Calculations on a freestanding (100)-oriented tetragonal Hf0.5Zr0.5O2 (P42/nmc) thin film with a thickness of 8 cation layers (indexed on a 3.6 × 3.6 × 5.2 Å cell, Hf and Zr in alternate planes, with 1 × (3 O replaced by 2 N) on each face per 37 Å² cell) with r2SCAN+rVV10 (remark: not checked against measurements; it may have no barrier to the lower form; only metastable) yield a surface energy per unit area (mean of both faces, relative to the crystal and free NH3 and H2O at 0 K) of 3.85 J/m2, an E_rel w.r.t. bulk monoclinic P21/c, NH3(g) and H2O(g) at 0 K of 1209.6 meV per cation, an E_rel with respect to the lowest minimum located for this film of 48 meV per cation and a magnitude of the vacuum-level offset between the two faces of 0.23 eV.
Calculations on Mg on Al's site near the interface of amorphous Al2O3 on amorphous InGa3Zn2O8 (0.0 Å into the amorphous InGa3Zn2O8 from interface 1, at a site bonded to 5 O) with DFT-HSE06 (remark: one site in one model; shallow levels aren't counted) yield a stable charge state q at EF = EV (amorphous InGa3Zn2O8) of 1 e and an equilibrium defect charge in the n-type limit, EF = EC of amorphous InGa3Zn2O8 of -1 e.